| Crystal | Space group | System | Theory | Remark | ε(0/-1) − E_VBM in the bulk [eV] |
|---|---|---|---|---|---|
| Si | #227 | substitutional Tl on the Si site at the 90° Shockley partial dislocation, Burgers vector 1/6⟨112⟩, line along ⟨110⟩, glide plane (111), core structure: glide set, with the single-period reconstruction, one defect per 15.4 Å of line | r2SCAN | not checked against measurements | 0.11 |